GeHfSiV (Pm, no. 6) (on the lattice of HfTiSiGe) was studied in TPSS, where its calculated electronic band gap equals 0.00 eV. Within HSE06@PBE, GeO3Zr (Amm2, no. 38) (on the lattice of GeSnO3) is found to have a calculated electronic band gap of 3.49 eV. In the lab, TeZn (F-43m) at ambient pressure shows a band gap of 2.26 eV (bulk). Within HSE06@PBE, TeZn (F-43m, no. 216) (at 4 GPa) is found to have a calculated electronic band gap of 2.33 eV. AlInO3 (P6_3/mmc, no. 194) (-0.5% biaxial strain in the (0001) plane) was studied in GW (G₀W₀@PBE), where its calculated electronic band gap equals 4.15 eV. AuBe5 (F-43m, no. 216) was studied in LDA, where its calculated electronic band gap equals 0.00 eV. Within HSE06@PBE, Ge2N4Si (Cc, no. 9) (at 4 GPa) is found to have a calculated electronic band gap of 4.32 eV. Within r2SCAN, InKP2S7 (C2, no. 5) is found to have a calculated electronic band gap of 2.54 eV. AlAsBiGa (Pmm2, no. 25) (+2% uniaxial strain along [001]) was studied in PBE, where its calculated electronic band gap equals 0.00 eV.